Formula, Symmetry, Functional, "⟨dNN⟩ (V site, 10-fold coordination) [angstrom]"
Zr2TiVSi8, No. 3, PBEsol, 2.689
TiVMoSi6, No. 3, r2SCAN, 2.609
VW3Ge2Si6, No. 8, PBEsol, 2.618